First-principles data

At the RPA on RPBE's orbitals, for r²SCAN's lowest face level, α-LiBi shows a surface formation energy calculated within the random-phase approximation (RPA) of 0.42 J/m². According to RPA on RPBE's orbitals, for r²SCAN's lowest face, NiGaGe (F-43m) has a surface formation energy calculated within the random-phase approximation (RPA) of 1.37 J/m². According to RPA on RPBE's orbitals, for r²SCAN's lowest face, ErCo₂Si₂ (I4/mmm) has a surface formation energy calculated within the random-phase approximation (RPA) of 2.03 J/m². At the RPA on RPBE's orbitals, for r²SCAN's lowest face level, HfOsSb (F-43m) shows a surface formation energy calculated within the random-phase approximation (RPA) of 1.60 J/m². According to RPA on RPBE's orbitals, for r²SCAN's lowest face, LuAg₂ (I4/mmm) has a surface formation energy calculated within the random-phase approximation (RPA) of 1.29 J/m². According to RPA on RPBE's orbitals, for r²SCAN's lowest face, rock-salt ScAs (Fm-3m) has a surface formation energy calculated within the random-phase approximation (RPA) of 0.89 J/m². At the RPA on RPBE's orbitals, for r²SCAN's lowest face level, Sr₂Rh₂Zn (Immm) shows a surface formation energy calculated within the random-phase approximation (RPA) of 0.88 J/m². According to RPA on RPBE's orbitals, for r²SCAN's lowest face, LiMgPtAl (F-43m) has a surface formation energy calculated within the random-phase approximation (RPA) of 1.12 J/m². According to RPA on RPBE's orbitals, for r²SCAN's lowest face, MoZnAl₂ (I4/mmm) has a surface formation energy calculated within the random-phase approximation (RPA) of 2.04 J/m². According to RPA on RPBE's orbitals, for r²SCAN's lowest face, WNi3 (I4/mmm) has a surface formation energy calculated within the random-phase approximation (RPA) of 2.77 J/m². According to RPA on RPBE's orbitals, for r²SCAN+rVV10's lowest face, beta-dimolybdenum nitride has a surface formation energy calculated within the random-phase approximation (RPA) of 2.18 J/m². At the RPA on RPBE's orbitals, for r²SCAN's lowest face level, MoAl₂ (Cmcm) shows a surface formation energy calculated within the random-phase approximation (RPA) of 1.92 J/m². At the RPA on RPBE's orbitals, for r²SCAN's lowest face level, PdAl₄Si (R-3m) shows a surface formation energy calculated within the random-phase approximation (RPA) of 1.14 J/m². At the RPA on RPBE's orbitals, for r²SCAN's lowest face level, NiRuGa₂ (P4/mmm) shows a surface formation energy calculated within the random-phase approximation (RPA) of 1.69 J/m². According to RPA on RPBE's orbitals, for r²SCAN's lowest face, AlB2-type molybdenum diboride has a surface formation energy calculated within the random-phase approximation (RPA) of 1.28 J/m². According to RPA on RPBE's orbitals, for r²SCAN+rVV10's lowest face, Ca₃PdN (Pm-3m) has a surface formation energy calculated within the random-phase approximation (RPA) of 0.77 J/m².